Calculated properties

Calculations on a cluster of 3 Sn atoms on the clean W termination of WC(0001) (lowest-energy 3D or upright configuration) with r²SCAN+rVV10 yield a shortest Sn-Sn distance in the cluster of 2.78 Å, a nearest-neighbour distance to surface W of 2.64 Å, a Σq_Bader over the cluster atoms of -0.20 e, a net Hirshfeld spin moment of the cluster of 0.0 Bohr magnetons and an adhesion energy from a single-point free-cluster reference at the supported geometry (positive if bound) of 5.95 eV.